{"formula": "B-doped wurtzite AlN with B on 4.17% of cation sites", "case": "(0001) thin film under -1% biaxial strain, one quasirandom Al46B2N48 supercell", "xc": "r2SCAN+rVV10", "density ρ [g/cm3]": 3.343, "effective frequency of polar phonons polarised perpendicular to c [cm^-1]": 693, "effective frequency of polar phonons polarized along c [cm^-1]": 637}
{"formula": "Hf0.5Zr0.5O2 in the tetragonal P42/nmc phase with 9.38% cerium substitution on the cation sublattice", "case": "unstressed, disorder represented by a single Zr15Hf14Ce3O64 quasirandom cell", "xc": "r2SCAN+rVV10", "density ρ [g/cm3]": 8.134, "ω_eff of the polar phonons [cm^-1]": 190}
{"formula": "tetragonal ZrO2 (P42/nmc)", "case": "in-plane cell vectors of the polar phase's (101) plane scaled by +2% biaxial strain, own orientation of lowest energy", "xc": "r2SCAN+rVV10", "density ρ [g/cm3]": 5.975, "ω_eff of the polar phonons [cm^-1]": 210}
{"formula": "Ti-doped m-ZrO2 (P21/c), 6.25 cat% Ti", "case": "lattice-matched to the polar phase's (111) plane under +1% biaxial strain, own minimum-energy orientation, cation disorder from a single Zr30Ti2O64 SQS", "xc": "r2SCAN+rVV10", "density ρ [g/cm3]": 6.031, "ω_eff of the polar phonons [cm^-1]": 333}
{"formula": "wurtzite AlN with Mg on 8.33% of the cation sites and Ti on 8.33% of the cation sites", "case": "(0001) film at -3% biaxial strain, one quasi-random Al40Mg4Ti4N48 cell", "xc": "r2SCAN+rVV10", "density ρ [g/cm3]": 3.443, "effective frequency of polar phonons polarised perpendicular to c [cm^-1]": 691, "effective frequency of polar phonons polarized along c [cm^-1]": 618}
{"formula": "vacancy-compensated Mg-doped ZrO2 (monoclinic, P21/c) with 3.12% Mg on cation sites and 1.56% vacancies on O sites", "case": "lattice-matched to the polar phase's (001) plane under +3% biaxial strain, own minimum-energy orientation, cation disorder from a single Zr31MgO63 SQS", "xc": "r2SCAN+rVV10", "density ρ [g/cm3]": 5.628, "ω_eff of the polar phonons [cm^-1]": 341}
{"formula": "tetragonal P42/nmc HfO2 with Mg substituting 6.25% of the cation sites and charge-compensating vacancies on 3.12% of the O sites", "case": "unstressed, disorder represented by a single Hf30Mg2O62 quasirandom cell", "xc": "r2SCAN+rVV10", "remark": "the tetragonal cell is distorted, and is tetragonal only on average", "density ρ [g/cm3]": 10.101, "ω_eff of the polar phonons [cm^-1]": 227}
{"formula": "amorphous Ta50Si20N30", "xc": "r2SCAN", "remark": "not checked against measurements; a learned potential made the glass", "density [g/cm³]": 12.28, "rough bulk modulus [GPa]": 220}
{"formula": "m-Hf0.5Zr0.5O2 (space group P21/c) with uncompensated oxygen vacancies at 3.12% of oxygen sites", "case": "lattice-matched to the polar phase's (001) plane under 0% biaxial strain, own minimum-energy orientation, cation disorder from a single Hf16Zr16O62 SQS", "xc": "r2SCAN+rVV10", "density ρ [g/cm3]": 8.037, "ω_eff of the polar phonons [cm^-1]": 352}
{"formula": "Al0.75Sc0.25N (wurtzite), Zr content 6.25% of cation sites, compensating cation vacancies 2.08% of cation sites", "case": "(0001) thin film under 0% biaxial strain, one quasirandom Al32Sc12Zr3N48 supercell", "xc": "r2SCAN+rVV10", "density ρ [g/cm3]": 3.545, "effective frequency of polar phonons polarised perpendicular to c [cm^-1]": 607, "effective frequency of polar phonons polarized along c [cm^-1]": 447}
{"formula": "vacancy-compensated Ca-doped Hf0.5Zr0.5O2 (monoclinic, P21/c) with 3.12% Ca on cation sites and 1.56% vacancies on O sites", "case": "unstressed, disorder represented by a single Zr16Hf15CaO63 quasirandom cell", "xc": "r2SCAN+rVV10", "density ρ [g/cm3]": 7.721, "ω_eff of the polar phonons [cm^-1]": 345}
{"formula": "NiSi2", "sg": "No. 225", "case": "randomly located nitrogen interstitial defects (N_i), defect-to-lattice-site ratio 12.1:100", "xc": "PBEsol", "remark": "not fully relaxed", "density ρ [g/cm3]": 4.66, "volume dilatation referred to a perfect lattice of as many sites (uncertain by no less than 0.5 percentage points) [%]": 9.1}
{"formula": "monoclinic (P21/c) HfO2 with Ti on 6.25% of the cation sites", "case": "clamped to the polar phase's (111) plane at +1% biaxial strain, in its own lowest orientation, one quasi-random Hf30Ti2O64 cell", "xc": "r2SCAN+rVV10", "remark": "the monoclinic phase is strongly distorted", "density ρ [g/cm3]": 9.603, "ω_eff of the polar phonons [cm^-1]": 242}
{"formula": "polar o-HfO2 with 6.25% of the cations replaced by Sc and 1.56% of the O sites left vacant as compensation", "case": "(111) thin film under -3% biaxial strain, one quasirandom Hf30Sc2O63 supercell", "xc": "r2SCAN+rVV10", "density ρ [g/cm3]": 10.460, "ω_eff of the polar phonons [cm^-1]": 328}
{"formula": "tetragonal P42/nmc Hf0.5Zr0.5O2 with Sr substituting 3.12% of the cation sites and charge-compensating vacancies on 1.56% of the O sites", "case": "lattice-matched to the polar phase's (111) plane under -1% biaxial strain, own minimum-energy orientation, cation disorder from a single Zr16Hf15SrO63 SQS", "xc": "r2SCAN+rVV10", "remark": "the tetragonal cell is distorted, and is tetragonal only on average", "density ρ [g/cm3]": 8.084, "ω_eff of the polar phonons [cm^-1]": 248}
{"formula": "P21/c monoclinic ZrO2 with 12.5% La and 6.25% Ce cation-site substitution and 3.12% compensating O-site vacancies", "case": "unstressed, disorder represented by a single Zr26La4Ce2O62 quasirandom cell", "xc": "r2SCAN+rVV10", "density ρ [g/cm3]": 5.921, "ω_eff of the polar phonons [cm^-1]": 310}
{"formula": "solid In2(C10H22N2O2)(Me)4 (C10H22N2O2 has SMILES CC(C)(C)N([O-])CCN([O-])C(C)(C)C)", "case": "molecular solid in C2/c, primitive cell of 2 formula units, assumed to pack like the corresponding gallium compound", "xc": "rev-vdW-DF2", "remark": "the real compound may be bridged, and far less volatile", "density ρ [g/cm3]": 1.662, "lattice parameter along the unique axis [Å]": 7.739}
{"formula": "Pca21-phase Hf0.5Zr0.5O2 with tin on 6.25% of its cation sites and charge-uncompensated vacancies on 3.12% of its O sites", "case": "unstressed, disorder represented by a single Hf15Zr15Sn2O62 quasirandom cell", "xc": "r2SCAN+rVV10", "density ρ [g/cm3]": 8.139, "ω_eff of the polar phonons [cm^-1]": 301}
{"formula": "TiSi2", "sg": "No. 70", "case": "randomly located oxygen interstitial defects (O_i), defect-to-lattice-site ratio 2.9:100", "xc": "PBEsol", "remark": "the interstitials may not be on their most stable site", "density ρ [g/cm3]": 4.16, "volume dilatation referred to a perfect lattice of as many sites (uncertain by no less than 0.5 percentage points) [%]": 1.9}
{"formula": "vacancy-compensated Lu-doped ZrO2 (monoclinic, P21/c) with 12.5% Lu on cation sites and 3.12% vacancies on O sites", "case": "unstressed, disorder represented by a single Zr28Lu4O62 quasirandom cell", "xc": "r2SCAN+rVV10", "density ρ [g/cm3]": 6.222, "ω_eff of the polar phonons [cm^-1]": 344}
{"formula": "AlN (wurtzite), Hf content 6.25% of cation sites, compensating cation vacancies 2.08% of cation sites", "case": "(0001) thin film under +1% biaxial strain, one quasirandom Al44Hf3N48 supercell", "xc": "r2SCAN+rVV10", "density ρ [g/cm3]": 3.839, "effective frequency of polar phonons polarised perpendicular to c [cm^-1]": 636, "effective frequency of polar phonons polarized along c [cm^-1]": 568}
{"formula": "tetragonal P42/nmc ZrO2 with La substituting 6.25% of the cation sites and charge-compensating vacancies on 1.56% of the O sites", "case": "lattice-matched to the polar phase's (111) plane under 0% biaxial strain, own minimum-energy orientation, cation disorder from a single Zr30La2O63 SQS", "xc": "r2SCAN+rVV10", "density ρ [g/cm3]": 6.063, "ω_eff of the polar phonons [cm^-1]": 204}
{"formula": "solid In2(OtBu)6", "case": "molecular crystal, space group P-1, 1 formula unit per primitive cell, an ordered model of a disordered crystal", "xc": "rev-vdW-DF2", "density ρ [g/cm3]": 1.448, "lowest optical phonon frequency ω_opt(Γ) [cm^-1]": 33}
{"formula": "Zn and Ti co-doped wurtzite GaN (8.33% and 8.33% of cation sites, respectively)", "case": "(0001) thin film under 0% biaxial strain, one quasirandom Ga40Zn4Ti4N48 supercell", "xc": "r2SCAN+rVV10", "density ρ [g/cm3]": 5.919, "effective frequency of polar phonons polarised perpendicular to c [cm^-1]": 542, "effective frequency of polar phonons polarized along c [cm^-1]": 504}
{"formula": "polar orthorhombic (Pca21) HfO2 with Zn on 9.38% of the cation sites and compensating vacancies on 4.69% of the O sites", "case": "stress-free, one quasi-random Hf29Zn3O61 cell", "xc": "r2SCAN+rVV10", "density ρ [g/cm3]": 10.027, "ω_eff of the polar phonons [cm^-1]": 293}
{"formula": "polar o-HfO2 co-doped on the cation sublattice with Gd (6.25%) and Ta (6.25%)", "case": "unstressed, disorder represented by a single Hf28Gd2Ta2O64 quasirandom cell", "xc": "r2SCAN+rVV10", "density ρ [g/cm3]": 10.402, "ω_eff of the polar phonons [cm^-1]": 304}
{"formula": "C-doped m-HfO2 (P21/c), 12.5 cat% C", "case": "unstressed, disorder represented by a single Hf28C4O64 quasirandom cell", "xc": "r2SCAN+rVV10", "density ρ [g/cm3]": 9.138, "ω_eff of the polar phonons [cm^-1]": 357}
{"formula": "Al-Ta co-doped m-Hf0.5Zr0.5O2 (P21/c), 3.12 cat% Al and 3.12 cat% Ta", "case": "unstressed, disorder represented by a single Hf15Zr15AlTaO64 quasirandom cell", "xc": "r2SCAN+rVV10", "density ρ [g/cm3]": 7.964, "ω_eff of the polar phonons [cm^-1]": 346}
{"formula": "LiAl", "sg": "Fd-3m", "case": "randomly placed Li atoms on Al sites, 6.2 per 100 lattice sites, or 12% of the Al sites", "xc": "PBEsol", "density ρ [g/cm3]": 1.65, "volume dilatation referred to a perfect lattice of as many sites (uncertain by no less than 0.5 percentage points) [%]": -0.3}
{"formula": "wurtzite AlN with Mg on 16.7% of the cation sites and Hf on 16.7% of the cation sites", "case": "(0001) film at +1% biaxial strain, one quasi-random Al32Mg8Hf8N48 cell", "xc": "r2SCAN+rVV10", "density ρ [g/cm3]": 4.747, "effective frequency of polar phonons polarised perpendicular to c [cm^-1]": 600, "effective frequency of polar phonons polarized along c [cm^-1]": 485}
{"formula": "ZrSi", "sg": "Cmcm", "case": "randomly placed Zr atoms on Si sites, 6.2 per 100 lattice sites, or 12% of the Si sites", "xc": "PBEsol", "density ρ [g/cm3]": 5.86, "volume dilatation referred to a perfect lattice of as many sites (uncertain by no less than 0.5 percentage points) [%]": 4.4}
{"formula": "CoSi2", "sg": "No. 225", "case": "silicon atoms randomly occupying cobalt lattice sites, 17% of Co sites, equivalent to 5.8 per 100 total lattice sites", "xc": "PBEsol", "density ρ [g/cm3]": 4.66, "volume dilatation referred to a perfect lattice of as many sites (uncertain by no less than 0.5 percentage points) [%]": 4.2}